FeCo3Au3 (Cm), -3% uniaxial strain along [100] / PBEsol+DMFT / largest lasting moment of a d shell in the paramagnet: 2.474 μB / largest instantaneous moment of a d shell: 2.722 μB
Fe6InSi (iron indium silicide) (R-3m, rhombohedral) / PBEsol+DMFT / largest lasting moment of a d shell in the paramagnet: 2.290 μB / largest instantaneous moment of a d shell: 2.578 μB